First-principles data

B4P2AsSb (No. 156) by r2SCAN => E_form -0.1 eV/atom
V3IrRh (No. 63) by PET-OMat-S (machine-learned potential) => E_form -0.3 eV/atom
Cu2ScAlSe4 (No. 39) by PET-OMAD-S (machine-learned potential) => E_form -0.7 eV/atom
MnNiGa2 (No. 123) by MS2 => E_form -0.3 eV/atom
La3Au2Ga2 (No. 12) by HSE06 => E_form -0.7 eV/atom
TaCu6Al5 (No. 65) by LDA (remark: doubtful: it includes the strain energy of another functional's geometry) => E_form -0.1 eV/atom
C10H12P2O4 (No. 2) by MACE-MPA-0+D3(BJ) (machine-learned potential) => E_form -0.4 eV/atom
Zr3S (No. 182) by r2SCAN => E_form -0.9 eV/atom